First-principles data

r²SCAN run on NbSiC2 (P63mc) (remark: doubtful: it includes the strain energy of another functional's geometry) finished: ΔH_f = 0.0 eV/atom
optB88-vdW run on ordered Ta0.5Nb0.5S2 (P-3m1), -1.2% strain applied along the [1-100] axis finished: computed band gap E_g = 0.0 eV
PET-OMat-S (machine-learned potential) run on ordered MgS0.5Se0.5 (R-3m) finished: lowest zone-centre optic mode frequency (negative when imaginary) = 128.2 cm⁻¹
mBJ run on Pb3Sn2O7 (Cmcm) finished: directional harmonic mean hole mass ⟨1/m_h*⟩⁻¹ = 2.598 m_e
SCAN run on In2O3 (Pbcn), +1% biaxial strain in the (001) plane (remark: doubtful) finished: directional harmonic mean hole mass ⟨1/m_h*⟩⁻¹ = 2.125 m_e
PBE+U run on KMnOF3 (Pbam) finished: net magnetization = 0.5 μB per atom
GGA-PBE run on Pb3ZrTi2O9 (Cmm2), pressurized to 2.5 GPa finished: V/N = 14 Å³ per atom
GGA-PBE run on Be2Cd2Se3Te (Pmm2) finished: electron band mass = 0.13 m_e